Simulation summary

With r2SCAN, we obtain for ScZrNi₂Sn₂ intermetallic (R3m) a width of the hyperbolic energy window of 0.00 eV, a chroma in the L*a*b* color space of 7, a perceptual lightness L* of 71, a color coordinate a* of 4, a CIE b* of -5 and a lowest plasma energy Ep over electric-field directions of 2.19 eV.

With r2SCAN+rVV10, we obtain for erbium nickel phosphide (ErNi₂P₂) (I4/mmm) a width of the hyperbolic energy window of 0.00 eV, a chroma in the L*a*b* color space of 3, a perceptual lightness L* of 72, a color coordinate a* of 3, a CIE b* of 0.0 and a lowest plasma energy Ep over electric-field directions of 4.09 eV.

With r2SCAN, we obtain for Y3CSb (P4/mbm) a width of the hyperbolic energy window of 0.00 eV, a chroma in the L*a*b* color space of 7, a perceptual lightness L* of 65, a color coordinate a* of 5, a CIE b* of 4 and a lowest plasma energy Ep over electric-field directions of 3.17 eV.

Calculations on Ta₂W intermetallic (I4/mmm) with r2SCAN yield a width of the hyperbolic energy window of 0.00 eV, a chroma in the L*a*b* color space of 1, a perceptual lightness L* of 76, a color coordinate a* of 1, a CIE b* of 1 and a lowest plasma energy Ep over electric-field directions of 5.94 eV.

With r2SCAN+rVV10, we obtain for YSc2Te4 (C2/m) a width of the hyperbolic energy window of 0.00 eV, a chroma in the L*a*b* color space of 5, a perceptual lightness L* of 63, a color coordinate a* of -5, a CIE b* of 0.0 and a lowest plasma energy Ep over electric-field directions of 1.10 eV.

Calculations on sodium zinc germanide (Na₂ZnGe₃) (Cm) with r2SCAN yield a width of the hyperbolic energy window of 0.00 eV, a chroma in the L*a*b* color space of 3, a perceptual lightness L* of 75, a color coordinate a* of 1, a CIE b* of -3 and a lowest plasma energy Ep over electric-field directions of 1.95 eV.

Calculations on copper niobium telluride (CuNbTe₂) (P2₁/m) with r2SCAN yield a width of the hyperbolic energy window of 0.00 eV, a chroma in the L*a*b* color space of 3, a perceptual lightness L* of 70, a color coordinate a* of -3, a CIE b* of -2 and a lowest plasma energy Ep over electric-field directions of 1.50 eV.

Calculations on Mn2Pd4InSb (P4/mmm) with r2SCAN yield a width of the hyperbolic energy window of 0.00 eV, a chroma in the L*a*b* color space of 8.5, a perceptual lightness L* of 71, a color coordinate a* of 5, a CIE b* of 7 and a lowest plasma energy Ep over electric-field directions of 5.79 eV.